Relaxed structures from a DFT study of these cases:
- Pt on Si's site with added H near the interface of SiO2 on Si0.75Ge0.25(001) strained to Si
- Pt on Si's site near the interface of SiO2 on Si0.75Ge0.25(001) strained to Si

They can include metastable forms and reference structures, such as a clean host or a free molecule. Learned potentials proposed many of the starting structures, and made any amorphous part.

A periodic cell (Ge20H7O69PtSi112, charge -2, net moment 1 μB), relaxed in r2SCAN:
209
Lattice="10.8886 0 0 0 10.8886 0 0.5327 0.1803 30.2467" pbc="T T T"
O 2.815 8.213 0.129
O 8.33 2.724 0.232
Si 1.657 7.121 0.592
Si 3.936 9.331 0.629
Si 1.286 1.305 0.718
Si 4.399 4.128 0.651
Si 9.145 9.119 0.749
Si 7.253 1.584 0.764
Si 9.439 3.793 0.84
Si 7.456 7.398 0.763
Si 2.807 5.432 1.845
Si 5.579 8.221 1.941
Si 2.831 0.055 1.965
Si 8.325 5.54 1.964
Si 0.098 8.223 1.961
Si 5.687 2.788 2.055
Si 8.293 10.866 2.091
Si 0.043 2.624 2.179
Si 4.215 1.424 3.322
Si 1.498 4.089 3.318
Si 4.2 6.796 3.259
Si 1.473 9.571 3.34
Si 7.003 4.171 3.4
Si 9.702 6.83 3.368
Si 6.852 9.57 3.405
Si 9.608 1.297 3.523
Si 2.878 2.781 4.704
Ge 5.533 5.466 4.743
Si 2.869 8.192 4.651
Si 8.302 8.207 4.698
Ge 5.507 0.041 4.785
Si 8.309 2.777 4.782
Ge 0.135 5.436 4.754
Ge 0.126 10.84 4.838
Ge 1.522 1.419 6.148
Ge 1.534 6.856 6.131
Ge 6.954 6.862 6.14
Si 4.153 9.52 6.137
Ge 6.928 1.429 6.178
Si 4.189 4.097 6.158
Si 9.657 4.09 6.174
Si 9.61 9.494 6.186
Si 11.016 2.764 7.541
Si 8.297 5.448 7.529
Si 2.871 5.468 7.542
Si 5.547 8.213 7.517
Si 10.996 8.17 7.534
Si 2.846 10.893 7.53
Si 8.297 10.905 7.541
Si 5.543 2.776 7.555
Si 4.183 1.4 8.881
Si 9.636 1.421 8.891
Si 1.51 4.095 8.897
Si 6.933 4.106 8.914
Si 9.645 6.809 8.892
Si 4.213 6.855 8.901
Si 1.475 9.539 8.882
Si 6.917 9.551 8.888
Si 8.278 8.178 10.229
Si 2.877 2.765 10.28
Si 8.302 2.775 10.296
Ge 10.999 5.415 10.287
Ge 5.565 5.472 10.313
Si 2.853 8.216 10.259
Ge 5.532 10.925 10.273
Ge 10.99 10.916 10.259
Si 9.609 9.527 11.589
Ge 1.53 1.394 11.686
Ge 6.899 1.432 11.713
Si 4.2 4.095 11.721
Si 9.622 4.103 11.733
Ge 1.497 6.839 11.668
Ge 7.008 6.813 11.736
Si 4.166 9.581 11.679
Si 10.88 8.15 12.95
Si 5.548 8.23 12.994
Si 8.228 10.819 12.989
Si 11.015 2.733 13.054
Si 2.856 5.449 13.097
Si 2.877 10.931 13.135
Si 5.562 2.819 13.175
Si 8.453 5.547 13.2
Si 1.418 9.432 14.228
Si 9.615 1.274 14.27
Si 4.248 6.889 14.384
Si 6.889 9.496 14.433
Si 4.201 1.447 14.537
Si 1.479 4.077 14.461
Si 7.038 4.176 14.475
Pt 9.817 6.884 14.594
H 10.774 7.81 15.521
Si 10.897 10.684 15.567
Si 8.365 2.635 15.71
Si 2.718 8.117 15.68
Ge 5.774 5.724 15.831
Si 8.287 8.171 15.804
Ge 5.559 10.893 15.907
Si 3.012 2.981 15.951
Ge 10.985 5.297 16.023
O 1.113 0.761 16.324
Si 10.07 3.433 17.109
Si 4.213 4.609 17.09
Si 3.905 9.571 17.061
Si 9.374 9.729 17.093
Si 7.292 1.144 17.151
Si 1.791 6.497 17.169
O 2.332 2.554 17.441
Si 0.85 1.871 17.466
Ge 6.909 7.193 17.497
O 3.082 5.631 17.721
O 8.387 10.927 17.685
H 3.022 10.496 17.824
O 5.017 3.957 18.357
O 9.988 8.972 18.44
O 6.805 1.996 18.469
H 9.628 3.696 18.498
O 1.126 7.219 18.489
Si 5.282 8.53 18.593
O 0.475 1.073 18.834
Si 6.325 3.4 19.103
O 7.544 4.476 19.169
O 9.585 6.41 19.196
Si 10.627 7.67 19.165
Si 7.992 6.043 19.356
O 5.882 9.829 19.452
O 4.674 7.54 19.779
Si 10.968 1.178 20.381
O 5.852 3.109 20.617
O 9.364 1.117 20.696
O 11.015 8.119 20.686
O 0.662 2.573 20.933
Si 5.631 10.389 20.944
O 4.654 0.783 21.044
O 7.739 6.346 20.966
O 0.725 10.752 21.091
O 3.259 2.96 21.249
Si 4.533 7.673 21.379
Si 4.725 2.343 21.466
O 7.047 10.861 21.548
O 1.589 4.951 21.641
Si 10.931 9.398 21.66
Si 8.599 0.23 21.826
Si 1.783 3.33 21.8
O 3.013 7.282 21.786
O 4.931 9.193 21.806
O 9.355 9.693 21.937
O 5.494 6.659 22.191
Si 7.001 6.12 22.386
Si 2.321 6.053 22.57
O 6.996 4.561 22.863
O 5.21 2.539 23.008
O 0.787 9.096 23.059
O 8.718 0.995 23.244
O 1.538 2.825 23.317
O 3.478 5.228 23.35
O 7.661 6.975 23.605
O 1.327 6.621 23.708
Si 6.212 3.514 23.826
H 2.006 3.246 24.045
Si 0.646 7.993 24.219
O 9.995 7.687 24.495
Si 8.097 1.222 24.706
O 7.213 2.578 24.685
O 5.359 4.381 24.901
Si 3.934 5.127 24.885
Si 8.542 7.206 24.937
O 7.2 10.811 25.134
O 4.051 6.592 25.548
O 2.769 4.216 25.561
O 1.317 8.531 25.571
O 9.339 1.447 25.72
O 8.662 5.804 25.756
O 7.95 8.375 25.904
O 5.438 8.851 25.942
H 2.78 10.552 26.01
Si 6.885 9.576 26.145
O 0.759 2.715 26.385
Si 4.551 7.676 26.645
Si 2.123 9.412 26.66
Si 10.157 2.244 26.857
Si 2.035 3.587 26.855
O 9.344 3.61 27.204
Si 8.953 5.187 27.227
O 3.258 8.412 27.287
O 3.107 2.632 27.59
O 6.926 10.213 27.64
O 5.274 4.175 27.653
O 5.419 6.85 27.744
O 1.627 4.811 27.814
O 1.1 9.976 27.778
O 10.177 6.036 27.898
O 5.367 1.468 27.964
O 10.349 1.196 28.081
O 7.6 5.351 28.086
Si 4.563 2.838 28.261
Si 6.015 5.46 28.34
Si 6.154 0.257 28.721
Si 0.571 5.559 28.784
Si 11.027 10.788 28.8
O 9.92 9.771 29.408
O 1.368 6.769 29.496
O 5.104 10.214 29.526
H 7.701 7.348 29.573
O 7.222 0.968 29.691
O 4.425 3.135 29.844
O 10.903 4.482 29.838
O 5.742 5.393 29.937
H 2.338 2.444 29.986
O 0.974 0.381 30.086

A periodic cell (Ge20H7O69PtSi112, charge -2, net moment 1 μB), relaxed in r2SCAN:
209
Lattice="10.8886 0 0 0 10.8886 0 0.5327 0.1803 30.2467" pbc="T T T"
O 2.827 8.189 0.134
O 8.342 2.696 0.231
Si 4.415 4.114 0.649
Si 1.67 7.097 0.598
Si 3.945 9.309 0.63
Si 1.297 1.278 0.717
Si 9.155 9.097 0.744
Si 7.263 1.561 0.766
Si 9.453 3.766 0.834
Si 7.468 7.372 0.755
Si 2.823 5.41 1.847
Si 5.593 8.196 1.935
Si 2.839 0.029 1.966
Si 8.336 5.511 1.955
Si 0.107 8.197 1.962
Si 5.697 2.764 2.054
Si 8.304 10.84 2.09
Si 0.058 2.601 2.177
Si 4.228 1.394 3.32
Si 1.515 4.06 3.316
Si 4.218 6.77 3.257
Si 1.485 9.543 3.34
Si 7.018 4.142 3.395
Si 9.713 6.791 3.362
Si 6.867 9.538 3.402
Si 9.625 1.267 3.518
Si 2.882 8.161 4.65
Si 2.889 2.747 4.703
Ge 5.547 5.435 4.739
Si 8.312 8.166 4.693
Si 8.322 2.744 4.776
Ge 0.146 5.397 4.751
Ge 0.137 10.808 4.837
Ge 5.519 10.895 4.781
Ge 1.536 1.382 6.148
Si 4.205 4.062 6.15
Ge 1.545 6.82 6.122
Ge 6.964 6.826 6.141
Si 4.168 9.486 6.138
Ge 6.945 1.39 6.17
Si 9.675 4.045 6.175
Si 9.627 9.446 6.175
Si 0.137 2.712 7.55
Si 5.559 2.739 7.543
Si 2.879 5.429 7.529
Si 8.32 5.414 7.521
Si 11.019 8.135 7.532
Si 5.557 8.175 7.523
Si 8.308 10.848 7.522
Si 2.86 10.856 7.531
Si 9.652 1.328 8.881
Si 4.199 1.364 8.873
Si 1.522 4.059 8.887
Si 6.959 4.063 8.892
Si 4.21 6.813 8.897
Si 9.666 6.774 8.888
Si 1.499 9.496 8.891
Si 6.933 9.513 8.892
Si 8.312 2.69 10.248
Si 8.311 8.151 10.231
Si 2.889 2.727 10.265
Ge 5.583 5.429 10.276
Ge 11.024 5.388 10.281
Si 2.867 8.174 10.282
Ge 11.001 10.837 10.289
Ge 5.539 10.885 10.27
Si 9.649 4.001 11.649
Ge 1.552 1.348 11.675
Ge 6.91 1.387 11.702
Si 4.232 4.054 11.684
Ge 1.496 6.818 11.696
Ge 7.011 6.785 11.696
Si 9.643 9.434 11.661
Si 4.195 9.541 11.699
Si 11.046 2.699 13.034
Si 8.413 5.384 13.046
Si 5.609 8.214 13.015
Si 8.251 10.793 12.984
Si 2.92 5.431 13.051
Si 10.863 8.013 13.088
Si 2.867 10.879 13.143
Si 5.538 2.754 13.153
Si 9.62 1.27 14.256
Si 1.385 9.409 14.274
Si 1.549 4.069 14.392
Si 6.998 4.137 14.423
Si 4.272 6.886 14.373
Si 4.182 1.417 14.538
Si 6.933 9.51 14.469
Pt 9.481 6.791 14.56
H 8.537 5.915 15.521
Si 10.896 10.722 15.6
Si 8.39 2.679 15.67
Si 2.783 8.171 15.675
Ge 11.096 5.423 15.812
Ge 5.803 5.738 15.818
Si 3.037 2.999 15.945
Si 8.345 8.28 15.932
Ge 5.601 10.93 15.909
O 1.088 0.874 16.29
Si 10.105 3.613 16.977
Si 4.218 4.652 17.081
Si 1.81 6.586 17.113
Si 3.936 9.632 17.071
Si 7.317 1.229 17.155
Si 9.392 9.849 17.185
Si 0.826 1.991 17.43
O 2.333 2.617 17.438
Ge 6.892 7.251 17.512
O 3.06 5.667 17.674
O 8.42 0.173 17.765
H 3.008 10.567 17.768
H 9.64 3.952 18.341
O 6.77 2.087 18.439
O 4.993 4.053 18.393
O 1.093 7.263 18.425
O 10.011 9.082 18.524
Si 5.277 8.577 18.618
O 0.388 1.194 18.783
Si 6.309 3.476 19.111
O 7.54 4.536 19.182
O 9.571 6.489 19.195
Si 10.633 7.728 19.167
Si 7.983 6.106 19.367
O 5.898 9.864 19.478
O 4.665 7.585 19.798
Si 10.946 1.238 20.349
O 5.851 3.151 20.622
O 9.353 1.18 20.714
O 11.07 8.135 20.688
O 0.666 2.616 20.914
O 4.655 0.819 21.048
O 7.746 6.39 20.983
Si 5.637 10.428 20.966
O 0.72 10.792 21.014
O 3.26 2.997 21.252
Si 4.54 7.712 21.4
Si 4.724 2.38 21.466
O 1.59 4.991 21.638
Si 10.948 9.442 21.623
O 7.048 10.907 21.574
Si 8.607 0.261 21.828
Si 1.78 3.369 21.792
O 3.021 7.321 21.804
O 4.939 9.231 21.83
O 9.366 9.721 21.884
O 5.501 6.694 22.208
Si 7.009 6.152 22.399
Si 2.317 6.09 22.573
O 7.002 4.59 22.872
O 5.21 2.569 23.009
O 0.79 9.166 23.036
O 8.744 0.984 23.267
O 1.522 2.857 23.305
O 3.466 5.257 23.359
O 7.679 7 23.616
O 1.312 6.674 23.693
Si 6.218 3.535 23.827
H 2.001 3.262 24.035
Si 0.655 8.06 24.197
O 10.005 7.764 24.5
Si 8.095 1.225 24.714
O 7.218 2.586 24.674
O 5.361 4.399 24.902
Si 3.929 5.135 24.888
Si 8.567 7.236 24.942
O 7.188 10.818 25.138
O 1.354 8.596 25.535
O 2.771 4.206 25.553
O 4.036 6.592 25.568
O 9.325 1.445 25.744
O 8.715 5.828 25.749
O 7.953 8.383 25.92
O 5.437 8.846 25.947
Si 6.882 9.578 26.148
H 2.819 10.594 26.056
O 0.762 2.7 26.385
Si 4.546 7.679 26.656
Si 2.141 9.443 26.663
Si 2.037 3.577 26.847
Si 10.158 2.245 26.867
O 9.357 3.62 27.203
Si 8.967 5.199 27.221
O 3.256 8.424 27.295
O 3.111 2.626 27.585
O 6.925 10.209 27.643
O 5.276 4.17 27.651
O 1.626 4.804 27.802
O 5.408 6.849 27.759
O 1.095 9.983 27.771
O 10.181 6.039 27.921
O 5.368 1.461 27.968
O 10.348 1.202 28.097
O 7.598 5.361 28.055
Si 4.565 2.833 28.259
Si 6.017 5.457 28.335
Si 6.152 0.249 28.724
Si 0.579 5.542 28.788
Si 11.024 10.783 28.803
O 9.921 9.756 29.403
O 1.383 6.744 29.504
O 5.103 10.202 29.526
H 7.715 7.326 29.564
O 7.223 0.951 29.695
O 4.425 3.129 29.842
O 10.919 4.452 29.833
O 5.765 5.374 29.936
H 2.352 2.406 29.976
O 0.969 0.358 30.096

A periodic cell (Ge20H7O69PtSi112, charge -1), relaxed in r2SCAN:
209
Lattice="10.8886 0 0 0 10.8886 0 0.5327 0.1803 30.2467" pbc="T T T"
O 2.803 8.213 0.141
O 8.318 2.723 0.238
Si 4.386 4.128 0.639
Si 1.644 7.118 0.586
Si 3.927 9.333 0.623
Si 1.27 1.301 0.708
Si 9.133 9.12 0.742
Si 7.241 1.58 0.757
Si 9.429 3.797 0.832
Si 7.44 7.397 0.756
Si 2.796 5.432 1.842
Si 5.568 8.221 1.941
Si 2.819 0.06 1.96
Si 5.673 2.786 2.048
Si 8.31 5.543 1.962
Si 0.086 8.222 1.958
Si 8.281 10.868 2.09
Si 10.922 2.628 2.175
Si 4.203 1.425 3.321
Si 1.484 4.094 3.318
Si 4.189 6.794 3.257
Si 1.459 9.575 3.335
Si 6.987 4.171 3.393
Si 9.688 6.831 3.369
Si 6.839 9.573 3.405
Si 9.6 1.298 3.518
Si 2.864 2.784 4.706
Ge 5.522 5.468 4.742
Si 2.856 8.195 4.65
Si 8.285 8.21 4.707
Ge 5.497 0.047 4.786
Si 8.298 2.779 4.779
Ge 0.126 5.443 4.757
Ge 0.116 10.842 4.837
Ge 1.507 1.423 6.148
Ge 1.523 6.862 6.133
Ge 6.931 6.864 6.144
Si 4.14 9.526 6.134
Ge 6.915 1.435 6.178
Si 4.176 4.102 6.157
Si 9.643 4.096 6.172
Si 9.599 9.501 6.188
Si 11.004 2.771 7.541
Si 2.861 5.476 7.545
Si 8.283 5.455 7.529
Si 5.527 8.22 7.523
Si 10.987 8.178 7.537
Si 2.835 10.901 7.53
Si 8.285 10.913 7.544
Si 5.531 2.782 7.554
Si 4.172 1.404 8.883
Si 9.623 1.429 8.894
Si 1.501 4.099 8.896
Si 6.918 4.113 8.913
Si 9.635 6.813 8.891
Si 4.195 6.86 8.917
Si 1.464 9.549 8.884
Si 6.904 9.556 8.887
Si 8.268 8.182 10.225
Si 2.869 2.771 10.283
Si 8.284 2.782 10.296
Ge 10.986 5.418 10.285
Ge 5.555 5.476 10.32
Si 2.828 8.226 10.276
Ge 5.523 10.93 10.273
Ge 10.988 10.934 10.258
Si 9.588 9.552 11.572
Ge 1.523 1.407 11.695
Ge 6.879 1.446 11.711
Si 4.183 4.104 11.727
Si 9.614 4.105 11.728
Ge 1.464 6.841 11.682
Ge 7.002 6.817 11.736
Si 4.159 9.588 11.68
Si 5.539 8.229 12.992
Si 10.847 8.194 12.956
Si 8.225 10.844 12.979
Si 11.002 2.744 13.062
Si 2.843 5.465 13.104
Si 2.871 10.937 13.137
Si 5.544 2.824 13.18
Si 8.435 5.536 13.207
Si 1.419 9.437 14.237
Si 9.614 1.279 14.279
Si 4.246 6.891 14.391
Si 6.907 9.492 14.404
Si 4.188 1.448 14.545
Si 1.452 4.108 14.462
Si 7.026 4.165 14.485
Pt 9.859 6.84 14.604
H 10.833 7.767 15.511
Si 10.919 10.704 15.573
Si 8.358 2.627 15.72
Si 2.714 8.112 15.69
Ge 5.776 5.725 15.834
Si 8.332 8.175 15.78
Ge 5.567 10.881 15.907
Si 3.002 3 15.969
Ge 10.964 5.289 16.115
O 1.143 0.779 16.315
Si 10.055 3.394 17.144
Si 4.223 4.614 17.106
Si 3.92 9.556 17.061
Si 9.418 9.73 17.098
Si 7.295 1.129 17.158
Si 1.804 6.505 17.209
Si 0.862 1.86 17.483
O 2.327 2.577 17.457
Ge 6.956 7.176 17.477
O 3.098 5.636 17.742
O 8.388 10.898 17.667
H 3.058 10.489 17.839
O 5.035 3.938 18.349
O 10.003 8.958 18.439
O 6.818 1.978 18.477
H 9.625 3.647 18.536
O 1.153 7.233 18.526
Si 5.324 8.527 18.58
O 0.486 1.039 18.831
Si 6.342 3.389 19.107
O 7.56 4.467 19.145
O 9.61 6.4 19.195
Si 10.642 7.669 19.193
Si 8.018 6.026 19.359
O 5.902 9.839 19.423
O 4.745 7.519 19.758
Si 10.986 1.171 20.384
O 5.873 3.116 20.62
O 9.382 1.121 20.693
O 11.007 8.123 20.711
O 0.692 2.574 20.9
Si 5.644 10.398 20.922
O 4.668 0.791 21.017
O 7.753 6.325 20.959
O 0.739 10.748 21.1
O 3.28 2.97 21.243
Si 4.562 7.668 21.36
Si 4.741 2.346 21.465
O 7.06 10.867 21.521
O 1.603 4.955 21.623
O 3.038 7.271 21.741
Si 10.934 9.406 21.685
Si 8.605 0.244 21.825
Si 1.799 3.335 21.785
O 4.941 9.197 21.769
O 9.36 9.708 21.952
O 5.521 6.67 22.191
Si 7.021 6.115 22.39
Si 2.342 6.057 22.548
O 7.001 4.56 22.873
O 5.228 2.529 23.005
O 0.785 9.107 23.082
O 8.704 1.021 23.235
O 1.54 2.822 23.296
O 3.495 5.235 23.336
O 7.699 6.976 23.591
O 1.354 6.635 23.685
Si 6.215 3.512 23.836
H 1.994 3.243 24.032
Si 0.666 7.988 24.231
O 10.025 7.657 24.529
Si 8.095 1.226 24.707
O 7.211 2.582 24.704
O 5.35 4.374 24.903
Si 3.93 5.13 24.877
Si 8.556 7.2 24.942
O 7.203 10.809 25.126
O 2.754 4.227 25.544
O 4.048 6.59 25.549
O 1.348 8.522 25.578
O 9.342 1.438 25.717
O 8.64 5.794 25.761
O 7.959 8.376 25.896
O 5.444 8.845 25.931
H 2.784 10.559 26.036
Si 6.889 9.572 26.135
O 0.757 2.714 26.377
Si 4.559 7.674 26.641
Si 2.137 9.408 26.674
Si 2.033 3.588 26.841
Si 10.159 2.239 26.852
O 9.343 3.601 27.207
Si 8.948 5.177 27.227
O 3.277 8.414 27.302
O 3.11 2.633 27.57
O 6.923 10.208 27.633
O 5.28 4.17 27.653
O 5.434 6.847 27.737
O 1.629 4.803 27.817
O 1.103 9.957 27.794
O 10.176 6.031 27.888
O 5.362 1.464 27.965
O 10.355 1.19 28.077
O 7.606 5.34 28.107
Si 4.56 2.837 28.251
Si 6.019 5.457 28.337
Si 6.151 0.251 28.712
Si 0.567 5.555 28.774
Si 11.021 10.778 28.797
O 9.905 9.766 29.404
O 1.36 6.767 29.493
O 5.102 10.209 29.524
H 7.688 7.35 29.566
O 7.218 0.958 29.689
O 4.407 3.135 29.836
O 10.895 4.486 29.838
O 5.73 5.395 29.936
H 2.319 2.431 29.965
O 0.95 0.367 30.1

A periodic cell (Ge20H7O69PtSi112, charge -1), relaxed in r2SCAN:
209
Lattice="10.8886 0 0 0 10.8886 0 0.5327 0.1803 30.2467" pbc="T T T"
O 2.804 8.205 0.14
O 8.32 2.713 0.233
Si 4.387 4.123 0.635
Si 1.647 7.109 0.588
Si 3.927 9.325 0.62
Si 1.272 1.29 0.706
Si 7.438 7.388 0.746
Si 9.131 9.111 0.736
Si 7.241 1.572 0.754
Si 9.431 3.786 0.825
Si 2.798 5.423 1.842
Si 8.306 5.531 1.949
Si 5.568 8.21 1.934
Si 2.818 0.048 1.959
Si 5.671 2.776 2.043
Si 0.083 8.21 1.956
Si 8.28 10.856 2.086
Si 10.923 2.618 2.17
Si 4.202 1.411 3.317
Si 1.484 4.081 3.314
Si 4.191 6.784 3.254
Si 1.458 9.563 3.332
Si 6.987 4.159 3.385
Si 9.682 6.811 3.36
Si 6.839 9.558 3.399
Si 9.601 1.286 3.512
Si 2.854 8.181 4.646
Si 2.86 2.767 4.701
Ge 0.116 5.42 4.75
Ge 5.521 5.453 4.736
Si 8.283 8.19 4.699
Ge 5.494 0.028 4.78
Si 8.295 2.764 4.771
Ge 0.113 10.828 4.833
Ge 1.506 1.404 6.147
Si 4.172 4.085 6.147
Ge 1.508 6.847 6.116
Ge 6.93 6.846 6.139
Si 4.139 9.509 6.134
Ge 6.913 1.417 6.167
Si 9.642 4.067 6.174
Si 9.597 9.479 6.179
Si 5.526 2.761 7.541
Si 8.286 5.437 7.522
Si 2.837 5.454 7.519
Si 5.525 8.198 7.521
Si 10.988 8.165 7.533
Si 2.832 10.882 7.53
Si 8.277 10.887 7.53
Si 10.994 2.732 7.552
Si 4.171 1.386 8.878
Si 9.619 1.367 8.904
Si 1.493 4.078 8.887
Si 6.92 4.087 8.892
Si 4.159 6.84 8.885
Si 9.637 6.798 8.884
Si 1.464 9.533 8.891
Si 6.905 9.539 8.883
Si 8.283 8.177 10.222
Si 2.856 2.747 10.273
Si 8.278 2.742 10.273
Ge 5.51 5.441 10.255
Ge 10.995 5.413 10.278
Si 2.828 8.208 10.28
Ge 5.519 10.908 10.269
Ge 10.974 10.872 10.302
Ge 6.914 6.825 11.633
Ge 1.509 1.393 11.699
Ge 6.882 1.412 11.706
Si 4.186 4.074 11.701
Si 9.613 4.075 11.679
Ge 1.471 6.832 11.693
Si 9.621 9.453 11.658
Si 4.154 9.578 11.691
Si 8.271 5.468 13.021
Si 5.553 8.235 13.001
Si 8.246 10.824 12.979
Si 11.002 2.758 13.062
Si 2.883 5.462 13.078
Si 10.842 8.036 13.097
Si 2.834 10.903 13.148
Si 5.503 2.764 13.159
Si 9.624 1.282 14.272
Si 1.404 9.39 14.286
Si 1.488 4.137 14.436
Si 6.978 4.127 14.432
Si 4.265 6.891 14.393
Si 6.953 9.479 14.419
Si 4.159 1.422 14.544
Pt 9.618 6.615 14.56
H 8.728 5.594 15.426
Si 10.938 10.729 15.583
Si 8.405 2.684 15.697
Si 2.787 8.154 15.72
Ge 5.809 5.728 15.815
Si 8.395 8.166 15.817
Ge 5.623 10.917 15.894
Si 3.02 3.025 15.976
Ge 11.134 5.455 16.077
O 1.135 0.854 16.299
Si 10.114 3.557 17.071
Si 4.272 4.629 17.111
Si 3.988 9.611 17.074
Si 9.467 9.748 17.114
Si 7.359 1.172 17.15
Si 1.923 6.581 17.261
Si 0.852 1.944 17.461
O 2.339 2.618 17.465
Ge 6.98 7.194 17.484
O 8.428 10.919 17.659
O 3.186 5.672 17.786
H 3.098 10.543 17.823
O 5.088 3.934 18.338
O 6.882 1.996 18.484
H 9.664 3.787 18.461
O 10.065 8.99 18.456
O 1.21 7.258 18.569
Si 5.367 8.559 18.596
O 0.423 1.119 18.793
Si 6.391 3.401 19.113
O 7.6 4.487 19.164
O 9.643 6.433 19.205
Si 10.684 7.694 19.213
Si 8.051 6.05 19.368
O 5.956 9.86 19.448
O 4.77 7.553 19.765
Si 10.976 1.221 20.362
O 5.903 3.125 20.62
O 9.379 1.18 20.709
O 11.033 8.145 20.734
O 0.711 2.611 20.876
Si 5.663 10.428 20.936
O 4.672 0.813 21.009
O 7.777 6.349 20.967
O 0.736 10.786 21.052
O 3.301 3.008 21.22
Si 4.585 7.697 21.366
Si 4.754 2.369 21.454
O 1.617 4.988 21.61
O 7.063 10.923 21.554
O 3.059 7.303 21.738
Si 10.943 9.452 21.673
Si 8.614 0.287 21.835
Si 1.818 3.368 21.764
O 4.962 9.225 21.782
O 9.366 9.746 21.926
O 5.539 6.693 22.195
Si 7.038 6.134 22.394
Si 2.348 6.093 22.538
O 7.011 4.579 22.875
O 5.227 2.554 22.999
O 0.787 9.175 23.08
O 8.731 1.036 23.258
O 1.56 2.844 23.271
O 3.49 5.265 23.337
O 7.719 6.993 23.594
O 1.349 6.685 23.658
Si 6.218 3.531 23.833
H 2.011 3.26 24.012
Si 0.675 8.04 24.216
O 10.036 7.709 24.531
Si 8.091 1.237 24.717
O 7.207 2.592 24.702
O 5.351 4.394 24.897
Si 3.927 5.143 24.876
Si 8.575 7.223 24.943
O 7.195 10.819 25.123
O 2.754 4.227 25.534
O 4.036 6.597 25.56
O 1.375 8.56 25.559
O 9.325 1.443 25.743
O 8.674 5.816 25.757
O 7.962 8.388 25.9
O 5.444 8.845 25.929
Si 6.886 9.579 26.133
H 2.805 10.591 26.062
O 0.755 2.711 26.369
Si 4.556 7.682 26.647
Si 2.148 9.432 26.677
Si 2.03 3.589 26.83
Si 10.159 2.246 26.862
O 9.354 3.616 27.21
Si 8.955 5.192 27.226
O 3.278 8.43 27.308
O 3.107 2.636 27.562
O 5.276 4.173 27.649
O 6.918 10.212 27.63
O 5.426 6.852 27.744
O 1.62 4.805 27.801
O 1.098 9.966 27.789
O 10.172 6.043 27.907
O 5.356 1.466 27.964
O 10.361 1.203 28.091
O 7.601 5.348 28.087
Si 4.555 2.84 28.246
Si 6.016 5.459 28.333
Si 6.144 0.252 28.71
Si 0.569 5.551 28.775
Si 11.019 10.779 28.8
O 9.901 9.763 29.399
O 1.368 6.757 29.494
O 5.097 10.207 29.521
H 7.684 7.347 29.555
O 7.214 0.954 29.687
O 4.4 3.137 29.831
O 10.903 4.473 29.833
O 5.737 5.388 29.933
H 2.319 2.412 29.955
O 0.947 0.352 30.109
